## OH-terminated bixbyite In2O3(111) with a bridging OH density of 3.4 nm⁻², surface In atom (bonded to 5 O, and to N of the adsorbate; 1.1 Å below the adsorbate-free surface's top heavy atom) beside the adsorbed product of the step O-Sn(NMe2)3* + H2O → O-Sn(NMe2)2(OH)* + HNMe2 (earlier: Sn(NMe2)4 binds at O-H and loses NMe2 as HNMe2), at a coverage of 0.56/nm²
r²SCAN on r²SCAN+rVV10 geometries results
remark: the product may have lower forms
Bader charge of In (ground state): 1.90 e
Bader charge of In (with the core hole, counting its charge): 2.30 e